Simulation summary

C diffusion along the Σ7 (321)[-111] symmetric tilt grain boundary in bcc Mo
functional: r2SCAN
remark: this method missed its lab check
energy of the segregated solute minus that at its most stable site in bulk Mo: -1.84 eV